DFT results

With r2SCAN+rVV10, we obtain for the reaction C6H13S* + H2 → HexSH + H* at a full inhibitor layer of hexanethiol (bound by HexSH → C6H13S* + ½ H2; 5.6 per nm²) on pristine TiN(100) (1.78 nm² periodic slab model) a QTAIM charge of the reacting S atom at the transition state of -0.07 e.